Calculated properties

Within PBEsol, a neutral Si vacancy (next to 4 C) in Si4C3Ge (Amm2) (48-atom cell, from the pure elements) is found to have an energy of formation of 3.4 eV.